compound	system	theory	remark	result
S substituting for Si at the coincidence interface of tetragonal WSi2(110) with Ti-terminated TiN(111)	one solute atom per 0.71 nm², matched at 4:9 surface cells, rotated by 0.2°, TiN strained by 1.2% and 0.4%	DFT (r2SCAN)	not checked against measurements; an idealized interface, with no sites tried inside the TiN; the conductor would break within itself first	energy of segregation to the TiN free surface created by fracture, from a substitutional site in bulk WSi2 (negative if exothermic) -4.73 eV
Cl substituting for W at the coincidence interface of tetragonal WSi2(110) with Si-terminated 3C-SiC(111)	1 solute per 0.71 nm², 4:9 surface unit cell match, twist angle 0.2°, SiC strain -1.7% and -2.5%	DFT (r2SCAN)	not checked against measurements; an idealized interface, with no sites tried inside the SiC; includes a transfer of charge that parted faces wouldn't have	energy of segregation to the SiC free surface created by fracture, from a substitutional site in bulk WSi2 (negative if exothermic) -8.35 eV